DFT results

## Ru(0001) slab with an ordered (2×2) overlayer of O adatoms in threefold hcp positions (¼ monolayer), surface Ru atom (bonded to H, O and 9 Ru, and to As of the adsorbate; 1.0 Å below the adsorbate-free surface's top heavy atom; one of 2 alike) beside reacted AsH3 (split into As (on Ru) and 3 × H (on Ru)), coverage 0.99 per nm²
RPBE ΔSCF on r2SCAN+rVV10 geometries results
remark: its lab check passed, but had no case like this; other products may be lower
core-level Ru 3d5/2 binding energy (from the Fermi level, calibrated to one measured line): 280.05 eV
core-level Ru 3d5/2 binding-energy shift (relative to the substrate's own line): 0.05 eV

## bare RuAl(110), surface Ru atom (bonded to H, 6 Al and 4 Ru, and to C of the adsorbate; 0.1 Å above the adsorbate-free surface's top heavy atom) beside reacted AlMe2(OiPr) (split into C4H10AlO (on Al and Ru) and CH3 (on Ru)), coverage 1.00 per nm²
r2SCAN ΔSCF on r2SCAN+rVV10 geometries results
remark: its lab check passed, but had no case like this; its calibration, in a metal, may not carry over; other products may be lower
core-level Ru 3d5/2 binding energy (from the Fermi level, calibrated to one measured line): 278.79 eV